First-principles data

[Boltzmann equation in PET-MAD, on a structure that the potential relaxed and DFT didn't] YOH [F-43m, No. 216], temperature: 300: wave-like tunneling fraction of κL at 300 K from the Boltzmann transport equation with a machine learning potential = 0.31 %, 4-phonon scattering normalised by total scattering for heat-transporting modes at 300 K (phonon Boltzmann equation, MLFF) = 3.9 %, phonon mean free path at 50% cumulative lattice thermal conductivity at 300 K (BTE, machine-learning potential) = 64.4 nm, a-axis lattice thermal conductivity at 300 K (BTE, machine-learned potential) = 32.94 W m-1 K-1, κph,b (300 K, MLIP + BTE) = 32.94 W m-1 K-1, MLIP-based BTE lattice thermal conductivity along c at 300 K = 32.94 W m-1 K-1
[Boltzmann equation in PET-MAD, on a structure that the potential relaxed and DFT didn't] CuPd3O4 [Cmmm, No. 65], temperature: 300: wave-like tunneling fraction of κL at 300 K from the Boltzmann transport equation with a machine learning potential = 0.00 %, 4-phonon scattering normalised by total scattering for heat-transporting modes at 300 K (phonon Boltzmann equation, MLFF) = 8.0 %, phonon mean free path at 50% cumulative lattice thermal conductivity at 300 K (BTE, machine-learning potential) = 112.6 nm, a-axis lattice thermal conductivity at 300 K (BTE, machine-learned potential) = 36.34 W m-1 K-1, κph,b (300 K, MLIP + BTE) = 54.47 W m-1 K-1, MLIP-based BTE lattice thermal conductivity along c at 300 K = 45.24 W m-1 K-1
[Boltzmann equation in PET-OMat, on a structure that the potential relaxed and DFT didn't] CuPtO2 [Pmna], temperature: 300, grain: 50: wave-like tunneling fraction of κL at 300 K from the Boltzmann transport equation with a machine learning potential = 0.61 %, 4-phonon scattering normalised by total scattering for heat-transporting modes at 300 K (phonon Boltzmann equation, MLFF) = 13.3 %, phonon mean free path at 50% cumulative lattice thermal conductivity at 300 K (BTE, machine-learning potential) = 98.7 nm, a-axis lattice thermal conductivity at 300 K (BTE, machine-learned potential) = 33.83 W m-1 K-1, κph,b (300 K, MLIP + BTE) = 18.17 W m-1 K-1, MLIP-based BTE lattice thermal conductivity along c at 300 K = 28.00 W m-1 K-1
[Boltzmann equation in PET-OMat, on a structure that the potential relaxed and DFT didn't] Li3HfZr2TiNi4In3Pb [Cm, No. 8], temperature: 300: wave-like tunneling fraction of κL at 300 K from the Boltzmann transport equation with a machine learning potential = 3.60 %, 4-phonon scattering normalised by total scattering for heat-transporting modes at 300 K (phonon Boltzmann equation, MLFF) = 4.1 %, phonon mean free path at 50% cumulative lattice thermal conductivity at 300 K (BTE, machine-learning potential) = 48.0 nm, a-axis lattice thermal conductivity at 300 K (BTE, machine-learned potential) = 3.77 W m-1 K-1, κph,b (300 K, MLIP + BTE) = 3.85 W m-1 K-1, MLIP-based BTE lattice thermal conductivity along c at 300 K = 4.00 W m-1 K-1